DFT results

Q: What does DFT-PBEsol give for LiScN₂Cl₂ (space group P2₁/c, #14)?
A: The calculated VBM–CBM gap is 0.0 eV.